First-principles data

formula	symmetry	functional	result
RbNa2SbBr6	R3	r2SCAN+rVV10	calculated band gap 3.47 eV
Pd7AuSb2	I4/mmm	DFT (r2SCAN)	unscreened Drude plasma energy 5.29 eV; smallest principal value of unscreened ħω_p 4.94 eV; localized surface plasmon resonance quality factor −ε1/ε2 at 633 nm 0.40; opaque-surface solar absorptance α_sol 35 %; daylight transmission at 10 nm thickness 29 %; width of the energy range where the principal components of Re ε differ in sign 0.00 eV
La2Cu4Ge3As	P4mm	DFT (r2SCAN)	CIELAB lightness L* 76; a* coordinate in CIELAB color space -2; CIELAB b* (+ yellow, − blue) -2; chroma in the CIE L*a*b* colour space 2
La2TiPd3Sb4	P-4m2	DFT (r2SCAN)	average net Bader charge per La atom 1.57 e; average net Bader charge per Ti atom 1.14 e; average net Bader charge per Pd atom -0.79 e; average net Bader charge per Sb atom -0.48 e
Y8CP3Se4	R-3m	DFT (r2SCAN)	unscreened Drude plasma energy 3.83 eV; smallest principal value of unscreened ħω_p 3.29 eV; lowest bulk plasmon energy 16.71 eV; opaque-surface solar absorptance α_sol 63 %; daylight transmission at 10 nm thickness 61 %; width of the energy range where the principal components of Re ε differ in sign 0.14 eV
BaSnTe2	P4/mmm	r2SCAN+rVV10 shifted to the HSE06 gap	calculated excess of the optical onset over the energy gap 0.13 eV; direct-transition absorption onset at α = 10 × 10⁴ cm⁻¹ 1.44 eV; linear absorption coefficient (direct transitions, 589 nm) 89 per μm; ideal solar cell efficiency for a 0.5 μm thick absorber with direct absorption only 28.0 %
BaPuO4(OH)·H2O	P-1	r2SCAN+U	principal EFG component Vzz at the Ba site 9.73 ×10²¹ V/m²; EFG asymmetry (Ba) 0.61; Ba NQCC (absolute value) 55.5 MHz; highest Ba NQR frequency 29.4 MHz
Ba3Bi4	Cmcm	r2SCAN+rVV10	second-order elastic constant C44 16.8 GPa; second-order elastic constant C55 21.8 GPa; second-order elastic constant C66 17.4 GPa
Sc2PtGa8	P4/mmm	DFT (r2SCAN)	Sc 3d PDOS per atom integrated over occupied states 2.1; occupied Sc 3d band center relative to the Fermi level -2.45 eV; Pt 5d PDOS per atom integrated over occupied states 8.9; occupied Pt 5d band center relative to the Fermi level -4.80 eV; Ga 4s PDOS per atom integrated over occupied states 1.1; occupied Ga 4s band center relative to the Fermi level -6.74 eV
SrLaZnRuO6	Pc	DFT (r2SCAN)	electron DOS effective mass 12 m_e; effective density of states at the conduction band edge at 300 K 1.1e+21 cm⁻³; energy offset of the next same-spin conduction band 0.00 eV; effective mass (holes) 12 m_e; mdh* 15 m_e; effective density of states at the valence band edge at 300 K 1.4e+21 cm⁻³
Ti5ZnGa3	P63/mcm	DFT (r2SCAN)	log-log slope of magnetic moment versus volume 3.60; K 123 GPa
TlCuMnTeSe2	P21/m	DFT (r2SCAN)	volume 24.1 Å^3/atom
CaLaCo4As4	P4/mmm	DFT (r2SCAN)	net magnetization 0.38 μB per atom
YTi2Al20	Fd-3m	DFT (r2SCAN)	average QTAIM atomic volume of Y 15.8 Å^3; average QTAIM atomic volume of Ti 11.4 Å^3; average QTAIM atomic volume of Al 17.4 Å^3
YNiC2	Amm2	DFT (r2SCAN)	second-order elastic constant C11 222 GPa; second-order elastic constant C12 68.6 GPa; second-order elastic constant C13 79.6 GPa; second-order elastic constant C22 400 GPa; second-order elastic constant C23 160 GPa; second-order elastic constant C33 339 GPa
MgIrB4	Pbam	DFT (r2SCAN)	C_abs/V of a small sphere in water (400–700 nm) 9.4 μm²/μm³; C_abs/V of a small sphere in water (700–1350 nm) 4.9 μm²/μm³